First-principles data

We ran WC on ordered LaNiSn0.5Si0.5As [P4mm] and found that its computed band gap is 0.0 eV.
When ordered Sn0.5Ge2.5N4 [F-43m] (cell parameters taken from SnSi5N8) is calculated with DFT-HSE06, the elastic constant C44 is 251.8 GPa, the Poisson's ratio (Hill average) is 0.325, the longitudinal speed of sound in a polycrystal is 9.293 km/s, the transverse speed of sound in a polycrystal is 4.734 km/s and the elastic Debye temperature is 760.3 K.
When Hg3GeO4 [P1] is calculated with SevenNet-0 (machine-learned potential), the volume is 20 Å³ per atom.
When Cu6Sn [R-3m] (+0.75% biaxial strain in the (10-10) plane) is calculated with GFN1-xTB (tight binding), the volume is 14 Å³ per atom.
When IrCoW2 [Pmma] (-1.5% (010) biaxial strain) is calculated with DFT-r2SCAN, the density of states within about 0.4 eV of the Fermi level is 0.723 states/eV per atom, the energy relative to the unstrained cell is 13.18 meV/atom and the mean in-plane stress, positive in tension is -9.973 GPa.
When Pd2TiMg [Cmmm] is calculated with PET-MAD-S 1.6 (machine-learned potential), the lowest optical phonon at the zone centre (negative if imaginary) is 46.74 cm⁻¹.
When Na3AsS4 [I-43m] is calculated with DFT-HSE06, the computed band gap is 2.8 eV.
When MnRb2CsO4 [I-42m] (pressurized to 0.5 GPa) is calculated with LAK, the largest spin moment on one atom is 1.755 μB.
When HgNiF6 [R-3] is calculated with DFT-PBEsol, the bulk modulus is 34 GPa.
When Fe4CoGa5 [P4/mmm] (-1% biaxial strain in the (001) plane) is calculated with BEEF-vdW, the density of states within about 0.2 eV of the Fermi level is 0.982 states/eV per atom, the spin polarisation near the Fermi level is -68.90 % and the largest spin moment on one atom is 0.732 μB.
We ran PET-OMat-S (machine-learned potential) on AlMoN2 [P-3m1] and found that its lowest optical phonon at the zone centre (negative if imaginary) is 224.6 cm⁻¹.
When BAl2P2As [P3m1] is calculated with MVS, the hole mass (harmonic mean over directions) is 0.359 m_e.
We ran vdW-DF2 on Zn5Se4Te [Immm] (remark: doubtful) and found that its density of states within about 0.2 eV of the Fermi level is 0.245 states/eV per atom.
We ran MS-PBEl on TaCsCl6 [R-3] and found that its computed band gap is 3.2 eV.
We ran SOGGA on AlRhIrMg [F-43m] and found that its lowest optical phonon at the zone centre (negative if imaginary) is 178.4 cm⁻¹.
When MnCo8Pt2Pd [Amm2] is calculated with DFT-PBEsol, the density of states within about 0.4 eV of the Fermi level is 1.169 states/eV per atom, the spin polarisation near the Fermi level is -45.10 % and the largest spin moment on one atom is 3.133 μB.